Computed values

1. wurtzite gallium nitride, complex formed by Fe incorporated on the Ga sublattice and a vacant Ga site, charge -2, spin 3, about C1 symmetry, nucleus: Ga with 4 N at 1.86 to 1.98 Å, 3.13 Å from the atom with the most spin, mean of 2 alike: HSE06 hybrid DFT (remark: the isotropic part lacks core polarization) isotropic hf interaction constant a of ⁶⁹Ga 12.9 MHz, dipolar hyperfine coupling T(⁶⁹Ga) (A∥ = A_iso + 2T) 1.42 MHz